HfMnCoRh (F-43m)
functional: DFT (r2SCAN)
calculated energy gap: 0.00 eV

ZrAsSe (C2/m)
functional: DFT (r2SCAN)
volume: 20.7 Å3/atom